* CsH (caesium hydride) (No. 63): r2SCAN and r2SCAN+rVV10 wavenumber of the highest-lying longitudinal polar phonon 748 cm-1
* beta-erbium pyrosilicate: DFT-r2SCAN wavenumber of the highest-lying longitudinal polar phonon 1159 cm-1